Calculated properties

We ran harmonic transition-state theory on RPBE//rev-vdW-DF2 on the reaction Ir(MeCp)* + H* → Ir* + MeCpH* on Ir(100) (MeCpH: 1-methylcyclopentadiene) (remark: only an estimate, as no saddle converged) and found that its common logarithm of the rate constant of the forward reaction in s⁻¹ per site, at 200 °C and unit coverages is -15.6, its common logarithm of the rate constant of the forward reaction in s⁻¹ per site, at 300 °C and unit coverages is -10.8, its common logarithm of the rate constant of the forward reaction in s⁻¹ per site, at 400 °C and unit coverages is -7.4 and its log10 kb (s⁻¹ per site, unit coverages) at 300 °C is 2.1.